At the r2SCAN+rVV10 level, the etch step (*NH)2(*O)SiF + HF(g) → (*NH)2SiF2 + *OH (HF breaking the Si-O back bond, with a neighbouring group of the surface as the proton's relay) on amorphous Si2N2O surface bearing 1.7 NH2 groups, 3.4 OH groups and 3.4 NH groups per square nanometer (Si site with initial bond lengths Si–F 1.59 Å, Si–O 1.64 Å, Si–N 1.69 and 1.71 Å, 1.64 Å bond cleaved, 1.18 nm² cell) (remark: its edge-sharing tetrahedra may be unusually reactive; one patch of a glass that a learned potential made; one site of one small amorphous model; the surface is metastable, as it has a lower form) shows a Si–F distance of the newly created bond at the product geometry of 1.59 Å, a N–H distance of the newly created bond at the product geometry of 1.02 Å and an O–H distance of the newly created bond at the product geometry of 0.97 Å.

At the r2SCAN+rVV10 level, the etch step (*N)2SiF2 + HF(g) + H2O(g) → (*N)SiF3 + *NH + H2O(g) (HF breaking the Si-N back bond, with H2O as the proton's relay; once the site has reacted with 1 HF; the site also has a dative bond to *NH) on Si3N4 (amorphous, surface NH2: 4.3 nm⁻², surface NH: 4.3 nm⁻²) (at the Si that starts bonded to F at 1.64, F at 1.68, N at 1.86, N at 1.96 and N at 1.96 Å, whose 1.86 Å bond breaks, 1.16 nm² cell) (remark: includes the relief of any strain from the step before; its edge-sharing tetrahedra may be unusually reactive; one patch of a glass that a learned potential made; one site of one small amorphous model; other bonds change too; the surface is metastable, as it has a lower form) shows a Si–F distance of the newly created bond at the product geometry of 1.58 Å and a N–H distance of the newly created bond at the product geometry of 1.02 Å.